hybrid DFT (HSE06) gives neutral interstitial H (Hᵢ) in V₆MnCo [P4/mmm, No. 123] (32-atom cell) a density of states within about 0.4 eV of the Fermi level of 0.583 states/eV per atom.
r2SCAN+rVV10 predicts that the (112̄0) face of PdNiAuIn₂ [P3m1, No. 156] (6.5 Å film) has a work function of 4.53 eV.
rVV10 gives a two-dimensional (2D) nanosheet of ZrTeS₄ [P2/m, No. 10] (4 layers) (remark: doubtful) a mean electron effective mass of 0.38 electron masses.
r2SCAN+D4+SOC predicts that the (010) surface of RbI3 [Pnma] (13.1 Å film) (remark: doubtful: it includes the strain energy of another functional's geometry) has a surface energy of 0.12 J/m².
PBEsol+DMFT gives the (112̄0) face of MgY₂CoO₆ [R3̄, No. 148] (5.4 Å film) a largest lasting moment of a d shell in the paramagnet of 2.806 μB and a largest instantaneous moment of a d shell of 2.967 μB.
DFT (LDA) gives Hf₄Zr₄Mo₃WIr₄ [P4̄3m, No. 215] a formation energy of -0.53 eV per atom.
rev-vdW-DF2 predicts that a sheet of SbGaSe2Te [Pm] (2 layers) (remark: doubtful) has an ionization potential of 5.68 eV.
DFT (r2SCAN) predicts that Mg4Pt2Ga3 [C2/m] has a calculated band gap of 0.00 eV.
PBEsol+D3(BJ) gives a Hg atom occupying a Ga lattice site (Hg_Ga) (site 1 of 3) in monoclinic GaTe [C2/m, No. 12] (1 in 18) (remark: doubtful) a net spin moment of the cell of 0.191 μB and a largest spin moment on one atom of 0.017 μB.
PBEsol+DMFT gives the (100) face of MnCoSn₄ [I422, No. 97] (9.6 Å film) a largest lasting moment of a d shell in the paramagnet of 3.175 μB and a largest instantaneous moment of a d shell of 3.384 μB.
DFT (r2SCAN) gives a Ga atom occupying a Nb lattice site (Ga_Nb) in NbO [Pm3̄m, No. 221] (1 in 12) a density of states within about 0.4 eV of the Fermi level of 0.315 states/eV per atom.
DFT (r2SCAN) gives a neutral P interstitial in Ga8P5Sb3 [R3] (32-atom cell, from the pure elements) a formation energy of 2.26 eV.
DFT (r2SCAN) gives the (100) surface of FeCo4Ni8 [C2/m] (3.9 Å film) a mean distance to the nearest neighbour of 2.346 Å, a distance between the film's outermost nuclei of 3.160 Å and a shortest distance between two atoms of 2.267 Å.
r2SCAN+D3(BJ) predicts that Nb2TaW6 [C2/m] has a calculated band gap of 0.00 eV.
r2SCAN+rVV10 gives a neutral Ga-on-P antisite defect (Ga_P) (next to 3 B) in GaB₃N₂P₂ [Cm, No. 8] (32-atom cell) a density of states within about 0.4 eV of the Fermi level of 0.055 states/eV per atom.
DFT-PBEsol gives a neutral Ta vacancy (next to 3 Al, 3 Fe, 9 Mn and 1 Ta) in Ta3Mn7FeAl [P3m1] (36-atom cell) a density of states within about 0.4 eV of the Fermi level of 1.203 states/eV per atom, a spin polarisation near the Fermi level of 1.16 %, a net spin moment of the cell of 3.424 μB and a largest spin moment on one atom of 0.701 μB.
DFT (r2SCAN) predicts that a neutral Ti-on-Pt antisite (site 2 of 5) in Ti3NbPt12 [P4/mmm] (32-atom cell) has a density of states within about 0.4 eV of the Fermi level of 0.654 states/eV per atom.
DFT (r2SCAN) predicts that Fe₂Co₃PtNi₂ [Cmmm, No. 65] has a longitudinal speed of sound in a polycrystal of 5.454 km/s, a transverse speed of sound in a polycrystal of 2.818 km/s and an elastic Debye temperature of 414.1 K.
vdW-DF-cx gives the (010) surface of IrCo5Al6 [Cmmm] (6.1 Å film) (remark: doubtful: it includes the strain energy of another functional's geometry) a surface energy of 2.68 J/m².
DFT (r2SCAN) predicts that the (110) surface of Ti5Zn4Al [P4/mmm] (7.9 Å film) (remark: doubtful) has a surface energy of 1.76 J/m².
hybrid DFT (HSE06) predicts that Ga2Al3Sb5 [Cm] has a formation energy of -0.27 eV per atom.
DFT-PBEsol gives the (110) surface of Nb4W3Mo4 [C2/m] (13.3 Å film) a density of states within about 0.2 eV of the Fermi level of 0.713 states/eV per atom.
rVV10 predicts that TaNbW2S8 [P-6m2] has a density of states within about 0.4 eV of the Fermi level of 0.372 states/eV per atom.
DFT (r2SCAN) gives Zr₂Nb₂C₃ [C2/m, No. 12] a formation energy of -0.90 eV per atom.
PET-OMat-S (machine-learned potential) gives a neutral Br vacancy in Cs2MoBr6 [Fm-3m] (36-atom cell, from the pure elements) a formation energy of 1.29 eV.
DFT-PBEsol predicts that the (110) surface of Sc3Rh2Ag [P4/mmm] (6.8 Å film) has a density of states within about 0.2 eV of the Fermi level of 0.681 states/eV per atom.
hybrid DFT (HSE06) gives MnP-type PdSi [Pnma, No. 62] a density of states within about 0.4 eV of the Fermi level of 0.226 states/eV per atom.
MS0 gives Sb₃AsTe₃ [Pm, No. 6] (remark: doubtful: it includes the strain energy of another functional's geometry) a formation energy of -0.03 eV per atom.
r2SCAN+rVV10 predicts that a Co atom occupying a Hf lattice site (Co_Hf) in tetragonal HfO₂ (25% Co) has a net spin moment of the cell of 5 μB and a largest spin moment on one atom of 3.239 μB.
WC gives a neutral Mo-on-Ti antisite defect (Mo_Ti) (next to 4 Mo, 6 Si and 2 Ti) in Ti₂TaMoSi₄ [Pmm2, No. 25] (32-atom cell) a density of states within about 0.4 eV of the Fermi level of 0.552 states/eV per atom.
BEEF-vdW predicts that an Ag atom occupying a Pd lattice site (Ag_Pd) in Pd₂Cu₁₃ [P1̄, No. 2] (1 in 4) has a density of states within about 0.4 eV of the Fermi level of 0.302 states/eV per atom.
DFT-PBEsol gives the (101) face of t-LaNbO₄ (4.9 Å film) an ionization potential of 6.90 eV.